First-principles data

Ba<sub>2</sub>O<sub>6</sub>ReZn [Fm-3m], neutral barium vacancy (V<sub>Ba</sub>), relative to the pure elements, supercell of 40 atoms | PBEsol (remark: doubtful) | ΔE<sub>f</sub> 4.52 eV
TiGaAl [I41/amd], (001) surface, 6.0 Å film | PBEsol+DMFT | largest paramagnetic-state d-shell local moment at long times 0.188 μ_B | maximum instantaneous local moment of a d shell 1.670 μ_B | mass enhancement m*/m 1.204
strontium metasilicate [Pna2<sub>1</sub>], (010) surface plane, 22.5 Å thick film | HSE06 | mean nearest-neighbor separation 1.767 Å | z<sub>max</sub> − z<sub>min</sub> of the slab's atomic positions 20.65 Å | closest atom–atom distance 1.577 Å
Al<sub>2</sub>HgSeTe<sub>3</sub> [P1] | HSE06 | a-axis length 6.121 Å | b lattice parameter 6.152 Å | c-axis length 7.196 Å
CoPt<sub>2</sub>Zr [P4/mmm], neutral cobalt vacancy (V<sub>Co</sub>), supercell of 32 atoms | r²SCAN+rVV10 | mean density of states in a window of roughly ±0.4 eV centred on E<sub>F</sub> 0.389 states/eV per atom | spin polarisation in the vicinity of the Fermi level -54.56 % | net magnetic moment of the simulation cell (spin only) 6.145 μ_B | highest spin moment of any atom 1.394 μ_B
AgCoCu<sub>3</sub> [I4mm], neutral copper vacancy (V<sub>Cu</sub>) (next to 4 Ag, 4 Co and 4 Cu), supercell of 25 atoms | PBEsol | mean density of states in a window of roughly ±0.4 eV centred on E<sub>F</sub> 0.691 states/eV per atom | spin polarisation in the vicinity of the Fermi level -56.76 % | net magnetic moment of the simulation cell (spin only) 8.258 μ_B | highest spin moment of any atom 1.691 μ_B
Cr<sub>3</sub>GaSe<sub>8</sub>Zn<sub>2</sub> [R-3m] | r2SCAN (remark: not the ground state) | highest spin moment of any atom 3.026 μ_B
BiN<sub>2</sub>SbSr<sub>6</sub> [Fm-3m] | LDA | arithmetic mean of the Voigt and Reuss shear moduli 44.40 GPa | isotropic Young's modulus in the Voigt–Reuss–Hill (VRH) scheme 105.1 GPa | ω<sub>max</sub>(Γ) of the simulation cell 407.4 cm^-1 | ν<sub>VRH</sub> 0.184 | longitudinal wave velocity of the polycrystalline aggregate 4.536 km/s | polycrystalline transverse sound velocity 2.823 km/s
PdS<sub>4</sub>U<sub>2</sub> [Fdd2], copper atom occupying a palladium lattice site (Cu<sub>Pd</sub>), 1 out of 4 | PBEsol | net magnetic moment of the simulation cell (spin only) 17 μ_B | highest spin moment of any atom 1.828 μ_B
potassium azide [R-3m], (11-20) surface plane, 6.2 Å thick film | SCAN+rVV10 | VBM depth below vacuum 4.83 eV
GaNi<sub>4</sub>V [P-1] | r2SCAN | volume 11.2 Å³/atom
CoFeIrTi<sub>3</sub> [I4/mmm] | r2SCAN (remark: doubtful: the reference from which the result counts may be unsound) | formation energy referenced to the P4/mmm phases of Ti<sub>3</sub>FeIr<sub>2</sub> and Ti<sub>3</sub>FeCo<sub>2</sub> -60.08 meV/atom
SrNi2Si [Pmmn], neutral Ni vacancy, 32-atom cell, from the pure elements | HSE06 (remark: doubtful: it includes the strain energy of another functional's geometry) | ΔE<sub>f</sub> 1.25 eV
Al<sub>2</sub>GaIn<sub>3</sub>P<sub>6</sub> [Pm] | TASK | calculated largest energy gap near the Fermi level 2.420 eV | calculated E<sub>LUMO</sub> − E<sub>HOMO</sub> 2.420 eV
ilmenite-type ZnSnO3 [R-3], Ca substituting for Zn, 1 in 8 | optB88-vdW (remark: doubtful: it includes the strain energy of another functional's geometry) | energy of substitution -3.71 eV
Cd<sub>2</sub>SeTe<sub>3</sub>Zn<sub>2</sub> [P-4m2] | optPBE-vdW | calculated largest energy gap near the Fermi level 0.538 eV | calculated E<sub>LUMO</sub> − E<sub>HOMO</sub> 0.538 eV
HfMn<sub>2</sub>Nb [P4/mmm], (110) surface plane, 4.3 Å thick film | LDA | E<sub>vac</sub> − E<sub>F</sub> 4.36 eV
Br<sub>2</sub>S<sub>2</sub>Zr, chlorine atom occupying a bromine lattice site (Cl<sub>Br</sub>) in a sheet, with 25% chlorine | HSE06 (remark: doubtful: the result may have an error that comes from the set-up or the analysis) | electron affinity 4.32 eV
CoPt<sub>2</sub>Rh [R-3m], (11-20) surface plane, 9.4 Å thick film | HSE06 (remark: doubtful: the cells may be in different spin or electronic states, so their differences needn't come from the stated change) | magnetic moment per atom 1.12 μB per atom
digallium pentatelluride, nanosheet | PBEsol | calculated largest energy gap near the Fermi level 0.880 eV | calculated E<sub>LUMO</sub> − E<sub>HOMO</sub> 0.880 eV
CoPt, (10-10) film, about 9 Å thick, with Pd for the outermost Pt | HSE03 | magnetic moment per atom 1.21 μB per atom
AgGaMg<sub>2</sub>Se<sub>4</sub> [I-42m] | optB88-vdW (remark: doubtful: it includes the strain energy of another functional's geometry) | ΔE<sub>f</sub> -0.89 eV per atom
CrLaOSe<sub>2</sub> [C2/m], tin atom occupying a chromium lattice site (Sn<sub>Cr</sub>) (12-fold site), 1 out of 6 | PBEsol+DMFT | largest paramagnetic-state d-shell local moment at long times 3.381 μ_B | maximum instantaneous local moment of a d shell 3.586 μ_B
Cu<sub>2</sub>S<sub>3</sub>SeSiZn [Cm] | r²SCAN+D3(BJ) | average electron effective mass 0.21 m0
AlCdLa<sub>3</sub>S<sub>7</sub> [P6<sub>3</sub>], neutral cadmium interstitial (Cd<sub>i</sub>), supercell of 24 atoms | AM05 | calculated largest energy gap near the Fermi level 1.084 eV | calculated E<sub>LUMO</sub> − E<sub>HOMO</sub> 0.721 eV
Pb<sub>3</sub>SeSnTe<sub>3</sub> [P4mm], bismuth atom occupying a tellurium lattice site (Bi<sub>Te</sub>) (next to 6 Pb), 1 out of 12 | r2SCAN | a-axis length 4.524 Å | c-axis length 13.05 Å | average distance from the dopant site to its 6 nearest neighbors 3.203 Å | relative change in volume per atom 0.001 %
Al<sub>3</sub>Cu<sub>3</sub>Ni<sub>2</sub> [P-62m], gallium atom occupying an aluminum lattice site (Ga<sub>Al</sub>), 1 out of 9 | HSE06 | energy of substitution 0.38 eV
GeSiW [Fmm2], nickel atom occupying a silicon lattice site (Ni<sub>Si</sub>) (site 2 of 3), 1 out of 12 | r2SCAN | energy of substitution 1.09 eV
Ca<sub>3</sub>In<sub>3</sub>Sn<sub>2</sub> [Cmcm] | r2SCAN | volume 28.6 Å³/atom
InPb<sub>3</sub>Zr<sub>5</sub> [P6<sub>3</sub>/mcm], molybdenum atom occupying a zirconium lattice site (Mo<sub>Zr</sub>) (7-fold site), 1 out of 20 | LDA (remark: doubtful: it includes the strain energy of another functional's geometry) | energy of substitution 1.97 eV
9M-barium iridate | PBEsol | mean density of states in a window of roughly ±0.4 eV centred on E<sub>F</sub> 0.487 states/eV per atom | spin polarisation in the vicinity of the Fermi level -9.73 % | highest spin moment of any atom 0.445 μ_B
Bi<sub>2</sub>S<sub>3</sub>Sb<sub>2</sub>Te<sub>3</sub> [Pm], nanosheet, N = 2 layers | r²SCAN+D3(BJ) | VBM depth below vacuum 5.32 eV